First-principles data

compound	case	functional	remark	result
gas-phase ligand-exchange reaction Mo(CH2CHCH2)4 + Si2H6 → MoH(CH2CHCH2)3 + CH2CHCH2SiH2SiH3	-	PW6B95-D3(BJ)//ωB97X-D3(BJ)	not checked against measurements	molar reaction enthalpy Δ_rH at T = 298 K 56.2 kJ mol⁻¹
the gas-phase oxidative addition Ir(hfac)(CO) + SiH2Cl2 → Ir(SiH2Cl)(hfac)Cl(CO)	hfac: hexafluoroacetylacetonate	PBE0-D3(BJ)//ωB97X-D3(BJ)	the same calculation in ωB97M-V missed its lab check on transition metals' reaction enthalpies	molar reaction enthalpy Δ_rH at T = 298 K -189.3 kJ mol⁻¹
abstraction RhH(CO)4(g) + CF3(g) → Rh(CO)4(g) + CHF3(g)	-	PBE0-D3(BJ)//ωB97X-D3(BJ)	the same calculation in ωB97M-V missed its lab check on transition metals' reaction enthalpies	molar reaction enthalpy Δ_rH at T = 298 K -154.3 kJ mol⁻¹
the gas-phase abstraction RhF6 + SiCl3 → RhF5 + SiCl3F	-	r²SCAN-D4//ωB97X-D3(BJ)	the same calculation in ωB97M-V missed its lab check on transition metals' reaction enthalpies	molar reaction enthalpy Δ_rH at T = 298 K -361.5 kJ mol⁻¹
the gas-phase protolysis Ir(CH2CHCHCH2)Cp + HI → Ir(CH2CHCHCH2)I + CpH	-	CCSD(T)//ωB97X-D3(BJ)	the same calculation in ωB97M-V missed its lab check on transition metals' reaction enthalpies	molar reaction enthalpy Δ_rH at T = 298 K 87.6 kJ mol⁻¹
the gas-phase protolysis RuCl4 + H2O2 → Ru(OOH)Cl3 + HCl	-	CCSD(T)//ωB97X-D3(BJ)	the same calculation in ωB97M-V missed its lab check on transition metals' reaction enthalpies; a ground state's spin is unsure	molar reaction enthalpy Δ_rH at T = 298 K -9.3 kJ mol⁻¹
the gas-phase abstraction Ti(CH3CH(CH3)O)4 + H → Ti(CH3CH(CH2)O)(CH3CH(CH3)O)3 + H2	-	PBE0-D3(BJ)//ωB97X-D3(BJ)	the same calculation in ωB97M-V missed its lab check on transition metals' reaction enthalpies	molar reaction enthalpy Δ_rH at T = 298 K 0.3 kJ mol⁻¹
gas-phase formation of TaBrI4 and HBr from TaBr2I3 and HI by protonolysis	-	CCSD(T)//ωB97X-D3(BJ)	the same calculation in ωB97M-V missed its lab check on transition metals' reaction enthalpies	molar reaction enthalpy Δ_rH at T = 298 K 10.5 kJ mol⁻¹
gas-phase oxidative addition Ru(chd)(CO)2 + HBr → RuH(chd)Br(CO)2	chd: 1,3-cyclohexadiene	ωB97M-V//ωB97X-D3(BJ)	this method missed its lab check on transition metals' reaction enthalpies; the path may end in a higher isomer of the product	molar reaction enthalpy Δ_rH at T = 298 K -132.4 kJ mol⁻¹; reaction free energy ΔG at 100 °C and 1 bar -72.7 kJ mol⁻¹; reaction free energy ΔG at 200 °C and 1 bar -56.4 kJ mol⁻¹; reaction free energy ΔG at 300 °C and 1 bar -40.2 kJ mol⁻¹; reaction free energy ΔG at 400 °C and 1 bar -24.0 kJ mol⁻¹
protonolysis reaction SnCl4 + CH3C(O)OH → Sn(CH3C(O)O)Cl3 + HCl in the gas phase	-	PBE0-D3(BJ)//ωB97X-D3(BJ)	-	molar reaction enthalpy Δ_rH at T = 298 K 27.0 kJ mol⁻¹
gas-phase ligand exchange PtH2(MeCp)(CH3) + AlH3 → PtH3(MeCp) + AlH2(CH3)	-	CCSD(T)//ωB97X-D3(BJ)	not checked against measurements	molar reaction enthalpy Δ_rH at T = 298 K -63.6 kJ mol⁻¹
abstraction ScBr3(g) + CH3(g) → ScBr2(g) + CH3Br(g)	-	PBE0-D3(BJ)//ωB97X-D3(BJ)	the same calculation in ωB97M-V missed its lab check on transition metals' reaction enthalpies	molar reaction enthalpy Δ_rH at T = 298 K 132.6 kJ mol⁻¹
the gas-phase ligand exchange RhCl(PF3)2 + Al(C2H5)3 → Rh(C2H5)(PF3)2 + Al(C2H5)2Cl	-	ωB97M-V//ωB97X-D3(BJ)	not checked against measurements	molar reaction enthalpy Δ_rH at T = 298 K -110.6 kJ mol⁻¹; reaction free energy ΔG at 100 °C and 1 bar -106.5 kJ mol⁻¹; reaction free energy ΔG at 200 °C and 1 bar -105.9 kJ mol⁻¹; reaction free energy ΔG at 300 °C and 1 bar -105.3 kJ mol⁻¹; reaction free energy ΔG at 400 °C and 1 bar -104.8 kJ mol⁻¹
gas-phase protolysis TaH3Cp2 + HCOOH → TaH3(HCOO)Cp + CpH	-	PW6B95-D3(BJ)//ωB97X-D3(BJ)	the same calculation in ωB97M-V missed its lab check on transition metals' reaction enthalpies	molar reaction enthalpy Δ_rH at T = 298 K 90.3 kJ mol⁻¹
gas-phase formation of AlH(CH3O)2 and CH4 from AlH(CH3O)(CH3) and CH3OH by protonolysis	-	CCSD(T)//ωB97X-D3(BJ)	-	molar reaction enthalpy Δ_rH at T = 298 K -138.5 kJ mol⁻¹
gas-phase protolysis Sc(MeCp)3 + HCOOH → Sc(HCOO)(MeCp)2 + MeCpH	MeCpH: 1-methylcyclopentadiene	ωB97M-V//ωB97X-D3(BJ)	this method missed its lab check on transition metals' reaction enthalpies	molar reaction enthalpy Δ_rH at T = 298 K -136.8 kJ mol⁻¹; reaction free energy ΔG at 100 °C and 1 bar -141.4 kJ mol⁻¹; reaction free energy ΔG at 200 °C and 1 bar -143.4 kJ mol⁻¹; reaction free energy ΔG at 300 °C and 1 bar -145.6 kJ mol⁻¹; reaction free energy ΔG at 400 °C and 1 bar -147.8 kJ mol⁻¹
gas-phase protolysis RuCp2 + CH3CH2OH → Ru(CH3CH2O)Cp + CpH	-	PW6B95-D3(BJ)//ωB97X-D3(BJ)	the same calculation in ωB97M-V missed its lab check on transition metals' reaction enthalpies	molar reaction enthalpy Δ_rH at T = 298 K 253.9 kJ mol⁻¹
gas-phase formation of TiH2(CH3)Cl and HCl from TiH(CH3)Cl2 and H2 by protonolysis	-	ωB97M-V//ωB97X-D3(BJ)	this method missed its lab check on transition metals' reaction enthalpies	molar reaction enthalpy Δ_rH at T = 298 K 188.2 kJ mol⁻¹; reaction free energy ΔG at 100 °C and 1 bar 177.6 kJ mol⁻¹; reaction free energy ΔG at 200 °C and 1 bar 175.0 kJ mol⁻¹; reaction free energy ΔG at 300 °C and 1 bar 172.5 kJ mol⁻¹; reaction free energy ΔG at 400 °C and 1 bar 170.0 kJ mol⁻¹
the gas-phase ligand exchange Ga(CH3)F2 + Al(CH3)3 → Ga(CH3)2F + Al(CH3)2F	-	PBE0-D3(BJ)//ωB97X-D3(BJ)	not checked against measurements	molar reaction enthalpy Δ_rH at T = 298 K -96.7 kJ mol⁻¹
the gas-phase protolysis Rh(Me-amd)(CO)2 + N2H4 → Rh(NH2NH)(CO)2 + HMe-amd	HMe-amd: N,N'-dimethylacetamidine, Me-amd: N,N'-dimethylacetamidinate	PW6B95-D3(BJ)//ωB97X-D3(BJ)	the same calculation in ωB97M-V missed its lab check on transition metals' reaction enthalpies	molar reaction enthalpy Δ_rH at T = 298 K 35.0 kJ mol⁻¹
the gas-phase protolysis WO(CH3O)Cl3 + CH3OH → WO(CH3O)2Cl2 + HCl	-	ωB97M-V//ωB97X-D3(BJ)	this method missed its lab check on transition metals' reaction enthalpies	molar reaction enthalpy Δ_rH at T = 298 K -29.2 kJ mol⁻¹; reaction free energy ΔG at 100 °C and 1 bar -17.7 kJ mol⁻¹; reaction free energy ΔG at 200 °C and 1 bar -14.6 kJ mol⁻¹; reaction free energy ΔG at 300 °C and 1 bar -11.6 kJ mol⁻¹; reaction free energy ΔG at 400 °C and 1 bar -8.8 kJ mol⁻¹
the gas-phase protolysis SiHI2NH2 + NH3 → SiI2(NH2)2 + H2	-	CCSD(T)//ωB97X-D3(BJ)	-	molar reaction enthalpy Δ_rH at T = 298 K -64.9 kJ mol⁻¹
gas-phase formation of SnI2 and HCl from SnClI and HI by protonolysis	-	PW6B95-D3(BJ)//ωB97X-D3(BJ)	-	molar reaction enthalpy Δ_rH at T = 298 K -18.0 kJ mol⁻¹
gas-phase ligand-exchange reaction PtHF5 + AlH3 → PtH2F4 + AlH2F	-	CCSD(T)//ωB97X-D3(BJ)	not checked against measurements; a large T1 diagnostic; a species has a lower, rearranged form; strong spin-orbit coupling is left out	molar reaction enthalpy Δ_rH at T = 298 K -700.2 kJ mol⁻¹
gas-phase ligand-exchange reaction VCl4 + AlI3 → VCl3I + AlClI2	-	ωB97M-V//ωB97X-D3(BJ)	not checked against measurements	molar reaction enthalpy Δ_rH at T = 298 K -6.1 kJ mol⁻¹; reaction free energy ΔG at 100 °C and 1 bar -14.2 kJ mol⁻¹; reaction free energy ΔG at 200 °C and 1 bar -16.3 kJ mol⁻¹; reaction free energy ΔG at 300 °C and 1 bar -18.4 kJ mol⁻¹; reaction free energy ΔG at 400 °C and 1 bar -20.6 kJ mol⁻¹
gas-phase ligand-exchange reaction AlH2(CH3) + SiH4 → AlH3 + SiH3CH3	-	ωB97M-V//ωB97X-D3(BJ)	not checked against measurements	molar reaction enthalpy Δ_rH at T = 298 K 3.7 kJ mol⁻¹; reaction free energy ΔG at 100 °C and 1 bar 8.1 kJ mol⁻¹; reaction free energy ΔG at 200 °C and 1 bar 8.9 kJ mol⁻¹; reaction free energy ΔG at 300 °C and 1 bar 9.6 kJ mol⁻¹; reaction free energy ΔG at 400 °C and 1 bar 10.3 kJ mol⁻¹
the gas-phase ligand exchange In(C2H5)(CH3)2 + Zn(C2H5)2 → In(C2H5)2(CH3) + Zn(C2H5)(CH3)	-	CCSD(T)//ωB97X-D3(BJ)	not checked against measurements	molar reaction enthalpy Δ_rH at T = 298 K -4.4 kJ mol⁻¹
gas-phase ligand transfer Pt(acac)2 + SiH2I2 -> Pt(acac)I + SiH2IOC(CH3)(CHC(CH3)(O))	acac: acetylacetonate	r²SCAN-D4//ωB97X-D3(BJ)	not checked against measurements	molar reaction enthalpy Δ_rH at T = 298 K 98.0 kJ mol⁻¹
gas-phase protolysis Ta((CH3)3CN)(N(CH3)2)3 + (CH3)2NNH2 → Ta(CH3N(CH3)NH)((CH3)3CN)(N(CH3)2)2 + HN(CH3)2	-	PW6B95-D3(BJ)//ωB97X-D3(BJ)	the same calculation in ωB97M-V missed its lab check on transition metals' reaction enthalpies	molar reaction enthalpy Δ_rH at T = 298 K -36.6 kJ mol⁻¹
gas-phase ligand exchange Zn(C2H5)2 + Al(N(CH3)2)3 → Zn(N(CH3)2)(C2H5) + Al(N(CH3)2)2(C2H5)	-	ωB97M-V//ωB97X-D3(BJ)	not checked against measurements	molar reaction enthalpy Δ_rH at T = 298 K 49.9 kJ mol⁻¹; reaction free energy ΔG at 100 °C and 1 bar 39.9 kJ mol⁻¹; reaction free energy ΔG at 200 °C and 1 bar 37.6 kJ mol⁻¹; reaction free energy ΔG at 300 °C and 1 bar 35.2 kJ mol⁻¹; reaction free energy ΔG at 400 °C and 1 bar 32.9 kJ mol⁻¹
the gas-phase protolysis PtF6 + HBr → PtBrF5 + HF	-	CCSD(T)//ωB97X-D3(BJ)	the same calculation in ωB97M-V missed its lab check on transition metals' reaction enthalpies; strong spin-orbit coupling is left out	molar reaction enthalpy Δ_rH at T = 298 K -139.4 kJ mol⁻¹
the gas-phase silylation Pt(acac)2 + SiH2Cl2 → Pt(SiHCl2)(acac) + Hacac	Hacac: acetylacetone (enol), acac: acetylacetonate	PBE0-D3(BJ)//ωB97X-D3(BJ)	not checked against measurements; an atom bridges the metal and another atom in the product	molar reaction enthalpy Δ_rH at T = 298 K 36.2 kJ mol⁻¹